| crystal | system | functional | shortest bond of B (at its best place at the wall) [Å] | Bader charge of B (at its best place at the wall) [e] | shortest bond of B (in its preferred domain) [Å] | Bader charge of B (in its preferred domain) [e] |
|---|---|---|---|---|---|---|
| B_Ga at the 180° (10-10) domain wall in wurtzite GaN | inversion boundary IDB* with zigzag structure, defect with q = 0, periodic wall area 99 Å² per defect | r2SCAN+rVV10 | 1.65 | 2.20 | 1.65 | 2.19 |
| B_Al at the 180° (10-10) domain wall in wurtzite AlN | inversion boundary IDB* with zigzag structure, defect with q = 0, periodic wall area 185 Å² per defect | r2SCAN+rVV10 | 1.65 | 2.19 | 1.66 | 2.18 |